Simulation summary

With PBE, we obtain for ilmenite-type LiNbO3 in R-3 an elastic tensor component C44 of 16.33 GPa, a ν_H of 0.318, a v_L (polycrystal) of 5.454 km s⁻¹, a transverse sound velocity v_t of the polycrystalline aggregate of 2.817 km s⁻¹ and a θ_D from elastic constants of 416.6 K. Experimentally, LiNbO3 (R3c) has a Poisson's ratio of 0.25, a longitudinal speed of sound of 7300 m/s (single crystal, quasi-longitudinal wave, about 5 deg from Z axis in Y-Z plane), a transverse speed of sound of 3.57 km/s and a Debye temperature of 569.2 K (293 K, from elastic constants, Hill average from single-crystal elastic constants, resonance). With PET-MAD-S 1.6 (machine-learned potential), we obtain for SrAgCuSi in R3m an elastic tensor component C44 of 22.22 GPa, a ν_H of 0.280, a v_L (polycrystal) of 4.183 km s⁻¹, a transverse sound velocity v_t of the polycrystalline aggregate of 2.314 km s⁻¹ and a θ_D from elastic constants of 276.3 K. With PBE, we obtain for LiNbO3-type LiTaO3 an elastic tensor component C44 of 87.55 GPa, a ν_H of 0.218, a v_L (polycrystal) of 5.726 km s⁻¹, a transverse sound velocity v_t of the polycrystalline aggregate of 3.438 km s⁻¹ and a θ_D from elastic constants of 511.9 K. As measured, it has a C44 of 94 GPa (single crystal, 298 K, constant field), a Poisson's ratio of 0.207 (trigonal, 298 K, Hill average of measured adiabatic single-crystal elastic constants), a longitudinal speed of sound of 6.16 km/s, a transverse speed of sound of 3.6 km/s and a Debye temperature of 527.6 K (trigonal, 298 K, from elastic constants, Hill average of measured adiabatic single-crystal elastic constants). With PET-OMAD-S (machine-learned potential), we obtain for ordered MgCl1.5Br0.5 in P-6m2 an elastic tensor component C44 of 14.63 GPa and a ν_H of 0.387. With PET-OMAD-S (machine-learned potential), we obtain for CuZnS2 in P-4m2 an elastic tensor component C44 of 28.22 GPa. With MACE-MPA-0 (machine-learned potential), we obtain for CoCu2 in P-3m1 an elastic tensor component C44 of 54.86 GPa, a ν_H of 0.307, a v_L (polycrystal) of 5.167 km s⁻¹, a transverse sound velocity v_t of the polycrystalline aggregate of 2.726 km s⁻¹ and a θ_D from elastic constants of 401.4 K. With PET-OMat-S (machine-learned potential), we obtain for KCoMnAs2 in I-4m2 an elastic tensor component C44 of 20.40 GPa. Calculations on HfWN2 in P-6m2 with PET-OMAD-S (machine-learned potential) yield an elastic tensor component C44 of 160.4 GPa, a ν_H of 0.235, a v_L (polycrystal) of 6.000 km s⁻¹, a transverse sound velocity v_t of the polycrystalline aggregate of 3.530 km s⁻¹ and a θ_D from elastic constants of 527.4 K. Calculations on ordered InSe0.5S0.5 in R3m with PET-MAD-S 1.6+D3(BJ) (machine-learned potential) yield an elastic tensor component C44 of 10.19 GPa. Calculations on CoAgCu in P3m1 with PET-OMat-S (machine-learned potential) (remark: not the ground state) yield an elastic tensor component C44 of 36.63 GPa and a ν_H of 0.345. Calculations on TiMoSi2 in P-6m2 with PET-OMat-S (machine-learned potential) yield an elastic tensor component C44 of 145.7 GPa, a ν_H of 0.289, a v_L (polycrystal) of 6.905 km s⁻¹, a transverse sound velocity v_t of the polycrystalline aggregate of 3.761 km s⁻¹ and a θ_D from elastic constants of 506.4 K. Calculations on Ce2PAs in R-3m with MACE-MPA-0 (machine-learned potential) yield an elastic tensor component C44 of 63.58 GPa, a ν_H of 0.214, a v_L (polycrystal) of 4.472 km s⁻¹, a transverse sound velocity v_t of the polycrystalline aggregate of 2.698 km s⁻¹ and a θ_D from elastic constants of 302.2 K.